Simulation summary

Crystal, Symmetry, System, Method, Remark, Result
Mo4Nd2TlLiO16, "C2/c, no. 15", "missing Mo atom, 8f site, fractional coordinates 0.01, 0.25, 0.65", r2SCAN with HSE06 band edges, -, N_unpaired (q = +1) 1; N_unpaired (q = 0) 0.00; N_unpaired (q = -1) 1; N_unpaired (q = -2) 2; N_unpaired (q = -3) 1; N_unpaired (q = -4) 0.00
Sb6O15S2, "Ccc2, no. 37", "(010) slab, terminated by O over Sb", r2SCAN meta-GGA, -, vertical relaxation of surface oxygen (negative towards the centre of the slab) 0.17 Å
(FexCr1−x)2O3 (x = 0.25), "R-3c, no. 167", configurationally random alloy, r2SCAN+U, -, ΔE_mix 18.2 meV per atom; ΔH_mix/[x(1 − x)] 0.242 eV per shared site; theoretical density 5.20 g/cm³; excess volume over the linear Vegard interpolation between end members 0.2 %
Na3SbO3, "I-43m, no. 217", "Sn replacing Sb, in the growth environment that most promotes this defect", r2SCAN with HSE06 band edges, further charges may be stable, defect formation energy at the valence band maximum (q = 0) 0.87 eV; defect formation energy at the valence band maximum (q = -1) 2.99 eV
Pt2LaGe2, "P21/c, no. 14", "(001) slab, terminated by Ge over LaPtGe", r2SCAN meta-GGA, -, γ_surf 1.1 J m⁻²
AlVO4, I-4, Si on V's site, r2SCAN with HSE06 band edges, further charges may be stable, N_unpaired (q = 0) 1; N_unpaired (q = -1) 0.00
HfZrO4, Pc, "Si on Hf's site next to interstitial O, an ordered alloy", PBE0, some electrons of Si_Hf–O_i(-4) may be the host's own; Si_Hf–O_i(-4) may not be converged, charge-state transition level (-4/-2) referenced to the VBM 5.67 eV
minrecordite CaZnC2O6, -, missing Ca atom, HSE06 hybrid DFT, -, acceptor ionization energy (-1/0) 1.01 eV; charge-state transition level (-1/0) under the CBM 5.17 eV; charge-state transition level (-2/-1) referenced to the VBM 1.11 eV; charge-state transition level (-2/-1) under the CBM 5.07 eV
GaAgTeSe, "Cc, no. 9", "(11-1) slab, terminated by Se over Ga and, on the other side, terminated by Ag over Se", r2SCAN+rVV10, -, mean surface excess energy per unit area 0.46 J m⁻²; mean surface stress (f_xx + f_yy)/2 (tension positive) -0.2 N/m
NbAg3Se2S2, "Cmm2, no. 35", "antisite Ag on the Nb sublattice, in the growth environment that most promotes this defect", r2SCAN+rVV10 with HSE06 band edges, further charges may be stable, E_form (E_F at midgap) 2.24 eV
AlCoMn2, "F-43m, no. 216", dilute limit of Pd doping, r2SCAN meta-GGA, it replaces Mn, solution energy E_sol at solute saturation 0.54 eV; ΔV 6.1 Å³ per solute atom; magnetic moment of the solute atom 0.3 μ_B
GaN, -, Mg replacing Ga complexed with a Li interstitial defect, HSE06 hybrid DFT, -, "pairing energy (E_F at the VBM, positive if bound) 0.47 eV; pairing energy (E_F at midgap, positive if bound) 0.60 eV; pairing energy (E_F at the CBM, positive if bound) 0.60 eV; pairing energy (neutral pair from neutral constituents, positive if bound) 3.67 eV"